Computed values

Compound, Symmetry, Case, Functional, Density of states within about 0.4 eV of the Fermi level [states/eV per atom]
W2Ta5Ti5, C2/m, "Sc atom occupying a Ta lattice site (site 1 of 3), 1 in 15", hybrid DFT (HSE06), 0.917